{"compound": "ZrO2", "space_group": "P42/nmc", "system": "interstitial Fe", "method": "HSE", "r_min(Fe–O), charge state q = -2 [Å]": 2.04}
{"compound": "ordered Hf₀.₅Zr₀.₅O₂", "space_group": "No. 2", "system": "Fe at the Zr position (Fe(Zr)), an ordered alloy", "method": "r²SCAN", "remark": "this charge state isn't settled", "r_min(Fe–O), charge state q = +3 [Å]": 1.77, "off-center displacement of Fe (charge state +3) [Å]": 0.46}